In2SbGaAlAs5 (space group Cm), +4.5% uniaxial strain along [001] by DFT (r2SCAN) (remark: without LO-TO splitting) -> maximum zone-center phonon frequency (no LO-TO splitting) 346 cm-1
triclinic W8MoTa (space group P-1, #2) by EAM (force field) (remark: without LO-TO splitting) -> maximum zone-center phonon frequency (no LO-TO splitting) 244 cm-1
Zn2STe (space group R3m), +5.4% shear strain between [0001] and [1-100] by DFT (PBEsol) (remark: without LO-TO splitting) -> maximum zone-center phonon frequency (no LO-TO splitting) 322 cm-1
tetragonal ZnAg2F4 (space group I-4, #82) by DFT (PBEsol) (remark: without LO-TO splitting) -> maximum zone-center phonon frequency (no LO-TO splitting) 473 cm-1
δ1-molybdenum mononitride by DFT (PBEsol) (remark: without LO-TO splitting) -> maximum zone-center phonon frequency (no LO-TO splitting) 510 cm-1
rhombohedral Zn7Se2Te5 (space group R3m, #160) by Stillinger-Weber (force field) (remark: without LO-TO splitting) -> maximum zone-center phonon frequency (no LO-TO splitting) 309 cm-1
monoclinic In3Zr5HfN3 (space group Cm, #8) by DFT (PBEsol) (remark: without LO-TO splitting) -> maximum zone-center phonon frequency (no LO-TO splitting) 528 cm-1
tetragonal GaInK2S4 (space group I-4, #82) by optB88-vdW (remark: without LO-TO splitting) -> maximum zone-center phonon frequency (no LO-TO splitting) 346 cm-1
hexagonal Zn3PtMg3Ge2 (space group P-62m, #189) by DFT (PBEsol) (remark: without LO-TO splitting) -> maximum zone-center phonon frequency (no LO-TO splitting) 233 cm-1
orthorhombic Mo5Ta (space group Cmmm, #65), +2% (001) biaxial strain by DFT (r2SCAN) (remark: without LO-TO splitting) -> maximum zone-center phonon frequency (no LO-TO splitting) 264 cm-1
orthorhombic lithium zinc iodide (space group Cmmm, #65) by DFT (PBEsol) (remark: doubtful: two programs disagree under PBEsol; without LO-TO splitting) -> maximum zone-center phonon frequency (no LO-TO splitting) 290 cm-1
Ga2GeTe (space group I-42d) by DFT (r2SCAN) (remark: without LO-TO splitting) -> maximum zone-center phonon frequency (no LO-TO splitting) 292 cm-1